1. Y2TiIr4Si3 (space group P-4m2): r2SCAN states at the Fermi level 0.45 per eV per atom
2. strontium platinum iodide Sr4PtI4 (space group No. 12): r2SCAN+rVV10 energy of formation -1.51 eV/atom